Simulation summary

| compound | symmetry | case | theory | remark | elastic constant C44 [GPa] | Poisson's ratio (Voigt–Reuss–Hill average) | aggregate compressional wave velocity VP [km s⁻¹] | shear sound speed (polycrystalline) [km s⁻¹] | Debye temperature (elastic) [K] |
|---|---|---|---|---|---|---|---|---|---|
| BaTiAs2O8 | P-3 | - | MACE-MPA-0 (machine-learned potential) | - | 17.99 | 0.266 | 4.089 | 2.308 | 308.1 |
| trigonal NbSi2C3 | P3m1 | - | SevenNet-0 (machine-learned potential) | - | 45.68 | 0.341 | 8.350 | 4.107 | 604.5 |
| hexagonal Ag6InSn | P-6m2 | - | PET-OMAD-S (machine-learned potential) | - | 30.20 | 0.358 | 3.572 | 1.680 | 215.1 |
| tetragonal K3Mg2F7 | I4/mmm | - | PET-MAD-S 1.6 (machine-learned potential) | - | 27.59 | 0.257 | 6.094 | 3.487 | 481.0 |
| hexagonal Hf5Sb4 | P6_3/mcm | - | MACE-MPA-0 (machine-learned potential) | - | 28.76 | 0.345 | 3.793 | 1.843 | 220.8 |
| rhombohedral Pb3Cd2S5 | R-3m | - | MACE-MPA-0 (machine-learned potential) | - | 26.08 | 0.342 | 3.516 | 1.722 | 198.8 |
| Al3NP2 | P3m1 | on the lattice of Ga3NP2 | DFT (PBEsol) | - | 42.87 | 0.297 | 7.875 | 4.235 | 546.5 |
| LuNbO4 | I41/amd | - | SevenNet-l3i5+D3(BJ) (machine-learned potential) | - | 9.89 | 0.401 | 5.143 | 2.087 | 291.6 |
| hexagonal WCu5 | P-62m | - | PET-OMat-S (machine-learned potential) | - | 42.29 | 0.349 | 4.571 | 2.202 | 316.6 |
| CoNi3Cu2 | P-3m1 | - | PET-OMat-S (machine-learned potential) | - | 63.92 | 0.309 | 5.579 | 2.933 | 437.6 |
| tetragonal Ir3Cu | I4/mmm | - | MACE-MPA-0 (machine-learned potential) | - | 156.8 | 0.325 | 5.011 | 2.554 | 354.9 |
| trigonal CsRbHg2SbP | P-3m1 | - | PET-OMat-S (machine-learned potential) | - | 8.80 | 0.251 | 2.621 | 1.512 | 150.2 |
| Sc2Ti2CrAl3 | I-4m2 | - | PET-OMat-S (machine-learned potential) | - | 54.95 | 0.316 | 6.278 | 3.258 | 422.3 |
| tetragonal ZrAu6Al | P4/mmm | - | EAM (force field) | doubtful: it relaxed to a cell whose proportions differ from the given one's by over 8% | 32.67 | 0.430 | 3.176 | 1.116 | 143.7 |
| tetragonal TiIrRhAl | I-4m2 | - | PET-MAD-S 1.6 (machine-learned potential) | - | 98.22 | 0.304 | 5.448 | 2.890 | 396.8 |
| rhombohedral Pb3MgSe4 | R-3m | - | PET-OMAD-S (machine-learned potential) | - | 37.53 | 0.303 | 3.285 | 1.747 | 195.4 |
| Sc3ZrPd2 | P4/mmm | - | MACE-MPA-0 (machine-learned potential) | - | 45.18 | 0.312 | 4.660 | 2.436 | 300.2 |
| rhombohedral HgGaSbSe | R3m | fixed HgGaSbTe cell | DFT (r2SCAN) | - | 18.13 | 0.217 | 3.101 | 1.865 | 193.5 |
| YFeB | P4/nmm | - | PET-OMat-S (machine-learned potential) | - | 68.84 | 0.219 | 4.950 | 2.969 | 388.0 |
| tetragonal Sc4O3 | I4/mmm | - | MACE-MPA-0 (machine-learned potential) | - | 111.5 | 0.263 | 8.314 | 4.714 | 660.6 |
| ScNi3B2 | P6/mmm | - | PET-OMat-S (machine-learned potential) | - | 119.5 | 0.275 | 7.376 | 4.110 | 623.2 |
| tetragonal MgPt5Sn | P4/mmm | - | PET-OMat-S (machine-learned potential) | - | 68.87 | 0.332 | 3.982 | 1.999 | 257.5 |
| cubic ZnAg3 | Pm-3m | - | DFT (PBEsol) | - | 53.22 | 0.367 | 3.997 | 1.829 | 243.7 |
| rhombohedral Mg3Al2O6 | R3m | - | MACE-MPA-0 (machine-learned potential) | - | 49.07 | 0.365 | 8.379 | 3.864 | 583.6 |